{"compound": "F adatom on Co(0001)", "method": "RPBE", "nearest-neighbour distance to Co at the saddle point for the most facile hop [angstrom]": 2.03, "elevation above the unadsorbed surface's outermost atom at the activated state of the easiest hop [angstrom]": 1.64, "Bader charge at the saddle point of the lowest-barrier hop [e]": -0.69, "adatom local spin magnetic moment, magnitude, by Hirshfeld analysis at the saddle of the minimum-barrier hop [μB]": 0.10}